Ba2UCu2As4 (space group C2/m); r²SCAN+rVV10; 5p orbital population per Ba atom (occupied states) 6.0; barium 5p band centre (filled states only, Fermi level at zero) -13.30 eV; 6d orbital population per U atom (occupied states) 2.8; 5f orbital population per U atom (occupied states) 2.9; uranium 5f band centre (filled states only, Fermi level at zero) -0.65 eV; 3d orbital population per Cu atom (occupied states) 9.7
C4H14ClErO9 (space group C2/c, No. 15); r²SCAN+rVV10; 5d orbital population per Er atom (occupied states) 1.1; Er 5d-band center vs. VBM (occupied states) -3.45 eV; 1s orbital population per H atom (occupied states) 0.5; H 1s-band center vs. VBM (occupied states) -5.45 eV; 2p orbital population per C atom (occupied states) 2.5; C 2p-band center vs. VBM (occupied states) -4.52 eV
Mn2SbAs (space group P-6m2, No. 187); r²SCAN; 4s orbital population per As atom (occupied states) 1.8; arsenic 4s band centre (filled states only, Fermi level at zero) -11.37 eV; 4p orbital population per As atom (occupied states) 4.0; arsenic 4p band centre (filled states only, Fermi level at zero) -3.46 eV
Cu3ZnCr8Se16 (space group R3m, No. 160); r²SCAN; 3d orbital population per Cu atom (occupied states) 9.7; copper 3d band centre (filled states only, Fermi level at zero) -2.19 eV; 3d orbital population per Zn atom (occupied states) 10; zinc 3d band centre (filled states only, Fermi level at zero) -7.15 eV; 3d orbital population per Cr atom (occupied states) 4.7; chromium 3d band centre (filled states only, Fermi level at zero) -2.14 eV